When an excess oxygen atom in a-ZrB2 (average over simulation cells, zero-point energy not included) is calculated with r²SCAN (remark: not checked against measurements; a cell of the glass isn't fully settled; the settled glass's own saddles weren't calculated, which makes the barrier unsure; for H in metallic glasses such barriers are mostly above the measured ones; a learned potential made the glass), the Ea per atom for permeation from triplet O2(g) is -1.32 eV.
We ran RPBE on rescaled r2SCAN geometries on an extra Cl atom in amorphous TiN (mean over cells, without zero-point energy) (remark: not checked against measurements; one hop may have a higher saddle; an unconverged hop may be higher; the chain of hops may not join up in DFT; for H in metallic glasses such barriers are mostly above the measured ones; a learned potential made the glass) and found that its permeation activation energy (per atom, referenced to gas-phase Cl2) is 2.58 eV.